Simulation summary

(2×1)-O/W(110) with 1/2 ML of O at 3-fold sites, reaction HfCp(NMe2)3 → C11H22HfN3* + H* (by C-H scission, on the surface's metal atoms; HfCp(NMe2)3 = (cyclopentadienyl)tris(dimethylamido)hafnium), 1.13 nm² cell, gas at 10 Pa | transition-state theory on rev-vdW-DF2//r2SCAN+rVV10 (remark: this method missed its lab check on sticking probabilities; crowded by its periodic images) | activation energy for reaction out of the adsorbed state from the Arrhenius equation at 250 °C: 0.79 eV | log10(k_rev/s⁻¹) at 250 °C: 4.7
clean (100)-oriented TiN surface, reaction Mo(cht)(CO)3 → C10H7MoO3* + H* (by C-H scission, on the surface's metal atoms; Mo(cht)(CO)3 = tricarbonyl(cycloheptatriene)molybdenum) at a full inhibitor layer of 3-hexyne (bound by hexyne → C6H9* + ½ H2; 2.8 per nm²), 1.78 nm² cell, gas at 10 Pa | transition-state theory on optB88-vdW//r2SCAN+rVV10 (remark: not checked against measurements; with estimated vibrations) | activation energy for reaction out of the adsorbed state from the Arrhenius equation at 250 °C: 2.37 eV | log k (base 10, k in s⁻¹) for the surface reaction from the adsorbed state at 250 °C: -12.1 | log10 of the reactive sticking coefficient at 250 °C: -23.5
bare Cu(111), reaction Ru(tmm)(CO)3 → Ru(tmm)(CO)2* + CO* (Ru(tmm)(CO)3 = tricarbonyl(trimethylenemethane)ruthenium) at a full inhibitor layer of isopropanol (bound by iPrOH → C3H7O* + ½ H2; 3.4 per nm²), 1.48 nm² cell, gas at 10 Pa | transition-state theory on r2SCAN+rVV10 (remark: not checked against measurements; from a constrained structure, not a true saddle; the inhibitors move aside, over an unknown barrier; the top may be a constrained point on the way into the layer; with estimated vibrations) | activation energy for reaction out of the adsorbed state from the Arrhenius equation at 250 °C: 1.10 eV | log10(A / s⁻¹) for the reaction from the adsorbed state at 250 °C: 12.1 | log k (base 10, k in s⁻¹) for the surface reaction from the adsorbed state at 250 °C: 1.5 | log10(k_rev/s⁻¹) at 250 °C: 7.9 | log10 of forward reaction events per site per second at 250 °C, disregarding the reverse reaction: -8.2
Ru (0001), bare, reaction Hf(NMe2)4 → C8H23HfN4* + H* (by C-H scission; Hf(NMe2)4 = tetrakis(dimethylamido)hafnium) at a full inhibitor layer of 1-hexene (bound by BuCHCH2 → C6H11* + ½ H2; 4.4 per nm²), less one molecule per cell,, 1.57 nm² cell, gas at 10 Pa | transition-state theory on optB88-vdW//r2SCAN+rVV10 (remark: not checked against measurements; with estimated vibrations) | activation energy for reaction out of the adsorbed state from the Arrhenius equation at 250 °C: 1.25 eV | log k (base 10, k in s⁻¹) for the surface reaction from the adsorbed state at 250 °C: -3.4 | log10(k_rev/s⁻¹) at 250 °C: 7.3 | log10 of the reactive sticking coefficient at 250 °C: -10.5
wurtzite CoO(0001) with 5.7 bridging OH per nm² (a model of cobalt's native oxide), carrying the product of MoOF4 → MoOF3* + F*, reaction MoOF3* + H2 → MoHOF2* + HF, 1.40 nm² cell, gas at 10 Pa | transition-state theory on optB88-vdW//r2SCAN+rVV10 (remark: not checked against measurements; a lower path may exist; a spin crossing wasn't calculated; the precursor's own reaction is doubtful; the products lie above the transition state; the saddle covers only part of the step; this method nearly closes the oxide's gap) | activation energy for reaction out of the adsorbed state from the Arrhenius equation at 250 °C: 1.05 eV | log k (base 10, k in s⁻¹) for the surface reaction from the adsorbed state at 250 °C: 1.7 | log10 of the reactive sticking coefficient at 250 °C: -15.3
dried amorphous SiO2, with strained, exposed Si and 1.4 free OH per nm², reaction Ru(EtCp)2 → RuC14H17* + H* (Ru(EtCp)2 = bis(ethylcyclopentadienyl)ruthenium) at a full inhibitor layer of butanethiol (bound by BuSH → C4H9S* + H*; 0.7 per nm²), 1.45 nm² cell, gas at 10 Pa | transition-state theory on ωB97M-V//r2SCAN+rVV10 (remark: not checked against measurements; from a constrained structure, not a true saddle; one patch of a glass that a learned potential made; the slab has a lower form; with estimated vibrations) | activation energy for reaction out of the adsorbed state from the Arrhenius equation at 250 °C: 2.29 eV | log k (base 10, k in s⁻¹) for the surface reaction from the adsorbed state at 250 °C: -11.0 | log10(k_rev/s⁻¹) at 250 °C: 1.2 | log10 of forward reaction events per site per second at 250 °C, disregarding the reverse reaction: -15.9
amorphous HfO2 with 6.7 OH/nm², reaction O-[C6H12BO2]* + Hf(NMe2)4 → O-Hf(NMe2)3* + [C6H12BO2]NMe2 (Hf(NMe2)4 = tetrakis(dimethylamido)hafnium) at a full inhibitor layer of pinacolborane (bound by HBpin + H* → BC6H12O2* + H2; 3.3 per nm²), less one molecule per cell,, 1.19 nm² cell, gas at 10 Pa | transition-state theory on optB88-vdW//r2SCAN+rVV10 (remark: not checked against measurements; from a constrained structure, not a true saddle; one patch of a glass that a learned potential made; the true top may be higher; with estimated vibrations) | activation energy for reaction out of the adsorbed state from the Arrhenius equation at 250 °C: 1.63 eV | log k (base 10, k in s⁻¹) for the surface reaction from the adsorbed state at 250 °C: -8.2 | log10(k_rev/s⁻¹) at 250 °C: 9.3 | log10 of the reactive sticking coefficient at 250 °C: -15.9
OH- and H-passivated Si(100)-(2×1) with one of each on every dimer and the OH groups lined up on a single side of the row, reaction O-H* + Hf(MeCp)2Me(OMe) → O-Hf(MeCp)2Me* + MeOH (Hf(MeCp)2Me(OMe) = methoxo(methyl)bis(methylcyclopentadienyl)hafnium), 1.18 nm² cell, gas at 10 Pa | transition-state theory on ωB97M-V//r2SCAN+rVV10 (remark: r2SCAN+rVV10 missed its lab check on sticking probabilities) | activation energy for reaction out of the adsorbed state from the Arrhenius equation at 250 °C: 0.43 eV | log k (base 10, k in s⁻¹) for the surface reaction from the adsorbed state at 250 °C: 7.4 | log10(k_rev/s⁻¹) at 250 °C: 5.4 | log10 of the reactive sticking coefficient at 250 °C: -2.9